compound; space group; case; method; calculated smallest direct gap [eV]
Sr2CuO2Cl; R-3m; on the lattice of Sr2CuO2Br; DFT-PBEsol; 2.515